Calculated properties

r²SCAN+rVV10 shifted to the HSE06 gap gives Ba2GaGeN (P21/m) a long-wavelength refractive index of 3.61, an ion-clamped dielectric constant of 13.1, a 589 nm refractive index of 3.36, a long-wavelength birefringence of 1.211, a birefringence at 589 nm of 0.986 and a lowest photon energy with direct absorption coefficient α_dir ≥ 1 μm⁻¹ of 0.83 eV.
r²SCAN+rVV10 shifted to the HSE06 gap predicts that BaLaAgS3 (C2/m) has a long-wavelength refractive index of 2.41, an ion-clamped dielectric constant of 5.82, a 589 nm refractive index of 2.60, a long-wavelength birefringence of 0.027, a birefringence at 589 nm of 0.092 and a lowest photon energy with direct absorption coefficient α_dir ≥ 1 μm⁻¹ of 2.50 eV.
r²SCAN+rVV10 shifted to the HSE06 gap predicts that Sr2ZnBiN (P21/m) has a long-wavelength refractive index of 3.10, an ion-clamped dielectric constant of 9.58, a 589 nm refractive index of 3.77, a long-wavelength birefringence of 0.739, a birefringence at 589 nm of 0.645 and a lowest photon energy with direct absorption coefficient α_dir ≥ 1 μm⁻¹ of 0.87 eV.
r²SCAN shifted to the HSE06 gap predicts that CaYCuSe2S (Cmcm) has a long-wavelength refractive index of 2.59, an ion-clamped dielectric constant of 6.71, a 589 nm refractive index of 2.80, a long-wavelength birefringence of 0.042, a birefringence at 589 nm of 0.039 and a lowest photon energy with direct absorption coefficient α_dir ≥ 1 μm⁻¹ of 2.60 eV.
r²SCAN+U shifted to the HSE06 gap gives BiVSbO6 (C2/c) a long-wavelength refractive index of 2.24, an ion-clamped dielectric constant of 5.03, a 589 nm refractive index of 2.36, a long-wavelength birefringence of 0.114, a birefringence at 589 nm of 0.135 and a lowest photon energy with direct absorption coefficient α_dir ≥ 1 μm⁻¹ of 2.56 eV.
r²SCAN+U+rVV10 shifted to the HSE06 gap gives Fe2PtCl8 (C2/m) a long-wavelength refractive index of 1.94, an ion-clamped dielectric constant of 3.77, a 589 nm refractive index of 2.04, a long-wavelength birefringence of 0.237, a birefringence at 589 nm of 0.316 and a V-number of 10.
r²SCAN shifted to the HSE06 gap gives Na3Sc2RhO6 (C2/m) a long-wavelength refractive index of 1.98, an ion-clamped dielectric constant of 3.94, a 589 nm refractive index of 2.03, a long-wavelength birefringence of 0.162, a birefringence at 589 nm of 0.183 and a V-number of 28.
r²SCAN shifted to the HSE06 gap gives Zn3BeSe4 (P-43m) a long-wavelength refractive index of 2.43, an ion-clamped dielectric constant of 5.93, a 589 nm refractive index of 2.56, a V-number of 14, a lowest photon energy with direct absorption coefficient α_dir ≥ 1 μm⁻¹ of 3.02 eV and a theoretical blueshift of the absorption onset from the bandgap of 0.03 eV.
r²SCAN shifted to the HSE06 gap gives CsGa3(SeO3)2F6 (P63mc) a long-wavelength refractive index of 1.63, an ion-clamped dielectric constant of 2.67, a 589 nm refractive index of 1.65, a long-wavelength birefringence of 0.072, a birefringence at 589 nm of 0.077 and a V-number of 53.
r²SCAN+rVV10 shifted to the HSE06 gap gives K2AuSbCl6 (P1) a long-wavelength refractive index of 1.88, an ion-clamped dielectric constant of 3.54, a 589 nm refractive index of 1.95, a long-wavelength birefringence of 0.119, a birefringence at 589 nm of 0.132 and a V-number of 18.
r²SCAN shifted to the HSE06 gap gives Tl2AlF5 (Cmcm) a long-wavelength refractive index of 1.67, an ion-clamped dielectric constant of 2.79, a 589 nm refractive index of 1.70, a long-wavelength birefringence of 0.043, a birefringence at 589 nm of 0.050 and a V-number of 32.
r²SCAN+rVV10 shifted to the HSE06 gap gives Ag2TeS (P1) a long-wavelength refractive index of 3.31, an ion-clamped dielectric constant of 10.9, a 589 nm refractive index of 3.73, a long-wavelength birefringence of 0.582, a birefringence at 589 nm of 0.595 and a lowest photon energy with direct absorption coefficient α_dir ≥ 1 μm⁻¹ of 1.23 eV.
r²SCAN+rVV10 shifted to the HSE06 gap predicts that RbGdSe4 (P4/nbm) has a long-wavelength refractive index of 2.59, an ion-clamped dielectric constant of 6.73, a 589 nm refractive index of 2.92, a long-wavelength birefringence of 0.541, a birefringence at 589 nm of 0.798 and a lowest photon energy with direct absorption coefficient α_dir ≥ 1 μm⁻¹ of 2.25 eV.
r²SCAN+rVV10 shifted to the HSE06 gap gives C12H8ClNO2S2 (P-1) a long-wavelength refractive index of 1.94, an ion-clamped dielectric constant of 3.77, a 589 nm refractive index of 2.04, a long-wavelength birefringence of 0.356, a birefringence at 589 nm of 0.446 and a lowest photon energy with direct absorption coefficient α_dir ≥ 1 μm⁻¹ of 2.54 eV.
r²SCAN+rVV10 shifted to the HSE06 gap gives AuF3 (P6122) a long-wavelength refractive index of 1.85, an ion-clamped dielectric constant of 3.43, a 589 nm refractive index of 1.92, a long-wavelength birefringence of 0.223, a birefringence at 589 nm of 0.263 and a V-number of 15.
r²SCAN shifted to the HSE06 gap+SOC predicts that BiGa(SeO3)3 (P212121) has a long-wavelength refractive index of 1.97, an ion-clamped dielectric constant of 3.86, a 589 nm refractive index of 2.02, a long-wavelength birefringence of 0.026, a birefringence at 589 nm of 0.026 and a V-number of 26.
r²SCAN+rVV10 shifted to the HSE06 gap gives Rb2CeNpS4 (P2/m) a long-wavelength refractive index of 2.17, an ion-clamped dielectric constant of 4.72, a 589 nm refractive index of 2.35, a long-wavelength birefringence of 0.222, a birefringence at 589 nm of 0.379 and a lowest photon energy with direct absorption coefficient α_dir ≥ 1 μm⁻¹ of 2.53 eV.
r²SCAN+U shifted to the HSE06 gap predicts that MnAlTeO6 (C2/c) has a long-wavelength refractive index of 2.11, an ion-clamped dielectric constant of 4.45, a 589 nm refractive index of 2.27, a long-wavelength birefringence of 0.036, a birefringence at 589 nm of 0.092 and a lowest photon energy with direct absorption coefficient α_dir ≥ 1 μm⁻¹ of 2.45 eV.
r²SCAN+rVV10 shifted to the HSE06 gap gives C6H6NO6PZn (P21/m) a long-wavelength refractive index of 1.70, an ion-clamped dielectric constant of 2.90, a 589 nm refractive index of 1.73, a long-wavelength birefringence of 0.277, a birefringence at 589 nm of 0.309 and a V-number of 31.
r²SCAN+rVV10 shifted to the HSE06 gap gives GaGeI3 (Cmcm) a long-wavelength refractive index of 2.93, an ion-clamped dielectric constant of 8.59, a 589 nm refractive index of 3.40, a long-wavelength birefringence of 0.134, a birefringence at 589 nm of 0.230 and a lowest photon energy with direct absorption coefficient α_dir ≥ 1 μm⁻¹ of 2.55 eV.
r²SCAN shifted to the HSE06 gap predicts that Zr6O11 (Pmm2) has a long-wavelength refractive index of 2.46, an ion-clamped dielectric constant of 6.04, a 589 nm refractive index of 2.82, a long-wavelength birefringence of 0.245, a birefringence at 589 nm of 0.642 and a lowest photon energy with direct absorption coefficient α_dir ≥ 1 μm⁻¹ of 1.67 eV.
r²SCAN+rVV10 shifted to the HSE06 gap predicts that C11H16Cu3N6OS3 (P-1) has a long-wavelength refractive index of 1.90, an ion-clamped dielectric constant of 3.61, a 589 nm refractive index of 2.01, a long-wavelength birefringence of 0.389, a birefringence at 589 nm of 0.440 and a lowest photon energy with direct absorption coefficient α_dir ≥ 1 μm⁻¹ of 2.22 eV.
r²SCAN+U shifted to the HSE06 gap predicts that Li3CrO4 (Pc) has a long-wavelength refractive index of 1.87, an ion-clamped dielectric constant of 3.51, a 589 nm refractive index of 1.95, a long-wavelength birefringence of 0.014, a birefringence at 589 nm of 0.027 and a lowest photon energy with direct absorption coefficient α_dir ≥ 1 μm⁻¹ of 2.52 eV.
r²SCAN shifted to the HSE06 gap gives NaLi2Mg2SbO6 (C2/m) a long-wavelength refractive index of 1.73, an ion-clamped dielectric constant of 2.99, a 589 nm refractive index of 1.75, a long-wavelength birefringence of 0.036, a birefringence at 589 nm of 0.038 and a V-number of 51.